Computed values

At the LAK level, orthorhombic molybdenum dioxide (MoO2) [Pnnm] (on the lattice of MnO2) shows a density of states within about 0.2 eV of the Fermi level of 0.577 states/eV per atom.
As measured, W (Im-3m) has a shear modulus of 160 GPa (298 K, annealed), a Young's modulus of 400 GPa (bulk), a C11 of 501 GPa (cubic, single crystal, 293 K) and a C12 of 204.37 GPa (cubic, single crystal, 297 K). At the DFT (r2SCAN) level, W [Im-3m] shows a density of states within about 0.2 eV of the Fermi level of 0.384 states/eV per atom, a mean Fermi velocity of 8.398 10⁵ m/s, a shear modulus (Hill average) of 161.0 GPa, a Young's modulus (Hill average) of 413.7 GPa, an elastic constant C11 of 553.1 GPa and an elastic constant C12 of 204.7 GPa.
According to DFT-PBEsol, Pt3IrAl4 [R3] has a density of states within about 0.2 eV of the Fermi level of 0.453 states/eV per atom.
At the DFT-PBE level, hexagonal AuLi [P63/mmc] shows a density of states within about 0.2 eV of the Fermi level of 0.254 states/eV per atom and a mean Fermi velocity of 8.257 10⁵ m/s.